[r²SCAN+rVV10] a-SiO2 with a surface OH coverage of 4.1 per nm², reaction O-H* + SiH3(nBu) → O-SiH2(nBu)* + H2 (SiH3(nBu) = butylsilane), slab cell with a surface area of 1.45 nm² (remark: one patch of a glass that a learned potential made; the slab has a lower form): qB(reacting Si, TS) from Bader charge analysis = 2.90 e
[r²SCAN+rVV10] amorphous Si3N4 with surface densities of 4.3 NH2 and 4.3 NH per nm², reaction N-H* + APTES → N-Si(OEt)2(C3H8N)* + EtOH (APTES = (3-aminopropyl)triethoxysilane), slab cell with a surface area of 1.16 nm² (remark: one patch of a glass that a learned potential made; the slab has a lower form): qB(reacting Si, TS) from Bader charge analysis = 3.19 e, qB(reacting O, TS) from Bader charge analysis = -1.26 e
[r²SCAN+rVV10] vicinal 4H-SiC(000-1) surface with bilayer steps and H termination, reaction Al(CH3)3(g) + H* → Al(CH3)2* + CH4(g) (exchange with a surface group; the two bonds swap partners) at a surface Si atom at a step's edge, lateral cell area of 2.62 nm²: net charge of the reacting Si atom from Bader analysis of the transition state = 2.04 e, net charge of the reacting H atom from Bader analysis of the transition state = -0.26 e, net charge of the reacting Al atom from Bader analysis of the transition state = 2.33 e, net charge of the reacting C atom from Bader analysis of the transition state = -0.47 e
[r²SCAN+rVV10] bare C54-TiSi2(001), reaction RuCpEt(CO)2 → Ru(C5H5)Et(CO)* + CO* (RuCpEt(CO)2 = dicarbonyl(cyclopentadienyl)(ethyl)ruthenium), 1.57 nm² cell (remark: other bonds change too; the slab has a lower form): qB(reacting Si, TS) from Bader charge analysis = 0.29 e, qB(reacting Ru, TS) from Bader charge analysis = 0.44 e, qB(reacting C, TS) from Bader charge analysis = -0.90 e
[r²SCAN+rVV10] a-Al2O3 with a surface OH coverage of 7.2 per nm², reaction O-[C4H12NSi]* + MoO2Cl2 → O-MoOCl2(O[C4H12NSi])* at a full inhibitor layer of bis(dimethylamino)dimethylsilane (bound by SiMe2(NMe2)2 + H* → SiC4H12N* + C2H7N; 1.8 per nm²), slab cell with a surface area of 1.11 nm² (remark: one patch of a glass that a learned potential made; the slab has a lower form): qB(reacting Si, TS) from Bader charge analysis = 3.04 e, qB(reacting Mo, TS) from Bader charge analysis = 2.61 e